Simulation summary

cubic Li3NbO4 (trilithium niobate) [I-43m], neutral Li vacancy (V_Li), under lithium-rich conditions
functional: r2SCAN meta-GGA
formation energy: 5.39 eV

La2O2Se [P-3m1], (0001) surface, ending in O over La, from the bulk band edges
functional: HSE06 hybrid DFT
ionization potential: 4.87 eV